an isolated pair of neutral Kr and Pd atoms, lowest electronic state found, spin-unrestricted by scalar-relativistic PBE0 (remark: unlike r2SCAN's) -> net number of unpaired spins (0.4 Å apart) 2
He + Mo system (two neutral atoms in free space), spin-polarized (unrestricted), lowest state found by scalar-relativistic r²SCAN -> net number of unpaired spins (2.2 Å apart) 6, net number of unpaired spins (2.4 Å apart) 6, net number of unpaired spins (2.6 Å apart) 6, net number of unpaired spins (2.8 Å apart) 6, net number of unpaired spins (3 Å apart) 6
C + As system (two neutral atoms in free space), spin-polarized (unrestricted), lowest state found by scalar-relativistic r²SCAN -> net number of unpaired spins (0.4 Å apart) 1, net number of unpaired spins (0.45 Å apart) 1, net number of unpaired spins (0.5 Å apart) 1, net number of unpaired spins (0.6 Å apart) 1, net number of unpaired spins (0.7 Å apart) 1, net number of unpaired spins (0.8 Å apart) 1
Ne + Zr system (two neutral atoms in free space), spin-polarized (unrestricted), lowest state found by scalar-relativistic ωB97M-V (remark: unlike r2SCAN's) -> net number of unpaired spins (0.8 Å apart) 0.00, net number of unpaired spins (1.1 Å apart) 2, net number of unpaired spins (1.2 Å apart) 2, net number of unpaired spins (1.3 Å apart) 2, net number of unpaired spins (1.4 Å apart) 2, net number of unpaired spins (1.5 Å apart) 2
P + Rb system (two neutral atoms in free space), spin-polarized (unrestricted), lowest state found by scalar-relativistic CCSD(T) (remark: unlike r2SCAN's) -> net number of unpaired spins (2.2 Å apart) 0.00
an isolated pair of neutral Cs and Tl atoms, lowest electronic state found, spin-unrestricted by scalar-relativistic r²SCAN -> net number of unpaired spins (1.6 Å apart) 2, net number of unpaired spins (1.8 Å apart) 2, net number of unpaired spins (2 Å apart) 2, net number of unpaired spins (2.2 Å apart) 2, net number of unpaired spins (2.4 Å apart) 2, net number of unpaired spins (2.6 Å apart) 2
Mg + Sn system (two neutral atoms in free space), spin-polarized (unrestricted), lowest state found by scalar-relativistic CCSD(T) (remark: unlike r2SCAN's) -> net number of unpaired spins (0.9 Å apart) 0.00
Be + Ba system (two neutral atoms in free space), spin-polarized (unrestricted), lowest state found by scalar-relativistic r²SCAN -> net number of unpaired spins (1 Å apart) 2, net number of unpaired spins (1.1 Å apart) 2, net number of unpaired spins (1.2 Å apart) 2, net number of unpaired spins (1.3 Å apart) 2, net number of unpaired spins (1.4 Å apart) 2, net number of unpaired spins (1.8 Å apart) 2
P + Hf system (two neutral atoms in free space), spin-polarized (unrestricted), lowest state found by scalar-relativistic ωB97M-V (remark: unlike r2SCAN's) -> net number of unpaired spins (1.2 Å apart) 1
an isolated pair of neutral Ru and Sb atoms, lowest electronic state found, spin-unrestricted by scalar-relativistic Hartree-Fock (remark: unlike r2SCAN's) -> net number of unpaired spins (1.8 Å apart) 5
V + Ta system (two neutral atoms in free space), spin-polarized (unrestricted), lowest state found by scalar-relativistic r²SCAN (remark: spin-contaminated, so the true ground state's may differ) -> net number of unpaired spins (1.8 Å apart) 0.00, net number of unpaired spins (2 Å apart) 0.00
Cu + Ag system (two neutral atoms in free space), spin-polarized (unrestricted), lowest state found by scalar-relativistic Hartree-Fock (remark: unlike r2SCAN's) -> net number of unpaired spins (0.3 Å apart) 2, net number of unpaired spins (0.9 Å apart) 2, net number of unpaired spins (1.1 Å apart) 2, net number of unpaired spins (1.3 Å apart) 2, net number of unpaired spins (1.4 Å apart) 2
Ge + Sr system (two neutral atoms in free space), spin-polarized (unrestricted), lowest state found by scalar-relativistic r²SCAN -> net number of unpaired spins (0.3 Å apart) 2, net number of unpaired spins (0.35 Å apart) 2, net number of unpaired spins (0.4 Å apart) 2, net number of unpaired spins (0.45 Å apart) 2, net number of unpaired spins (0.5 Å apart) 2, net number of unpaired spins (0.6 Å apart) 4
Ar + Tl system (two neutral atoms in free space), spin-polarized (unrestricted), lowest state found by scalar-relativistic r²SCAN -> net number of unpaired spins (2.2 Å apart) 1, net number of unpaired spins (2.4 Å apart) 1, net number of unpaired spins (2.6 Å apart) 1, net number of unpaired spins (2.8 Å apart) 1, net number of unpaired spins (3 Å apart) 1, net number of unpaired spins (3.25 Å apart) 1
an isolated pair of neutral Xe and Ir atoms, lowest electronic state found, spin-unrestricted by scalar-relativistic Hartree-Fock (remark: unlike r2SCAN's) -> net number of unpaired spins (2.4 Å apart) 3
B + Zn system (two neutral atoms in free space), spin-polarized (unrestricted), lowest state found by scalar-relativistic r²SCAN -> net number of unpaired spins (1.4 Å apart) 3, net number of unpaired spins (1.5 Å apart) 3, net number of unpaired spins (1.6 Å apart) 3, net number of unpaired spins (1.8 Å apart) 1, net number of unpaired spins (2 Å apart) 1